First-principles data

crystal & space group & case & method & remark & E_f [eV atom⁻¹] \\
\hline
In4Te2SeS & Cm & nanosheet, 1 layer & LDA & doubtful: it includes the strain energy of another functional's geometry & -0.33 \\